Calculated properties

[SCAN+rVV10] IrCoCuAl, (110) film, about 8 Å thick: density of states within about 0.2 eV of the Fermi level = 0.541 states/eV per atom, spin polarisation near the Fermi level = -17.94 %, largest spin moment on one atom = 1.898 μB
[HISS+SOC] BaGaLiP2 [C2/m], (001) face, 8.3 Å film: electron affinity = 1.91 eV
[HSE06] RhAsS [P213], (001) surface, 11.5 Å film: ionization energy = 5.42 eV
[r2SCAN] In2MgS2Te2 [C2]: energy of formation = -0.81 eV/atom
[HSE06] AsCu3S4 [Pmn21]: density of states within about 0.4 eV of the Fermi level = 0.013 states/eV per atom
[HSE06] AlTi2W [Fm-3m], (110) face, 4.5 Å film: work function = 3.95 eV
[HSE06] Al4Pt2Ru [R-3m], (0001) face, 13.7 Å film (remark: doubtful: it includes the strain energy of another functional's geometry): surface energy = 1.66 J/m2
[HSE06] C4CrMoW2 [P-62m]: density of states within about 0.4 eV of the Fermi level = 0.249 states/eV per atom
[HSEsol] Ir4Zn5 [I4/mmm], (110) face, 5.6 Å film: theoretical band gap = 0.00 eV
[HSE06] Pb2Se3Sn2Te [Pmmm], neutral Te antisite on the Sn site (TeSn), 32-atom cell: theoretical gap between filled and empty levels = 0.000 eV
[mBEEF] CdMg2Te4Zn [R3m]: mean electron mass = 0.17 m_e
[r2SCAN] Ga-III [I4/mmm], (110) face, 18.0 Å film: surface energy = 0.57 J/m2; vs measured: Ga (Cmce): mean surface energy 0.77 J/m² (293 K)